[PBEsol on HSE06 geometries] 4H-carborundum, N–N complex (N_C–Nᵢ), 4H polytype, charge +1, spin 1/2, on the quasi-cubic site of C, about Cs symmetry, nucleus: C with 4 Si at 1.85 to 1.89 Å, 2.77 Å from the atom with the most spin, mean of 2 alike: isotropic ¹³C hyperfine coupling a = 14.5 MHz, axial ¹³C hyperfine coupling b (A∥ = a + 2b) = 2.94 MHz, net spin on the atom (in its Voronoi cell) = 0.028 electrons